Simulation summary

DFT (r2SCAN) gives an O atom (bonded to 1 In, 1 Ga and 2 Zn; 3.09 Å from the defect) at an O vacancy (charge 0; the missing O was bonded to 2 Ga and 1 Zn; nearest metals Ga at 1.1 Å, Zn at 2.1 Å, Ga at 2.8 Å, Ga at 3.0 Å and Ga at 3.2 Å) in a-InGaZnO4 (remark: not checked against measurements; a learned potential made the glass; with the core hole its sign may differ) an initial-state O 1s binding energy relative to the average for oxygen in the defect-free film of 0.10 eV and an O 1s binding energy shift in the initial-state approximation, relative to the same atom without the defect of -0.12 eV.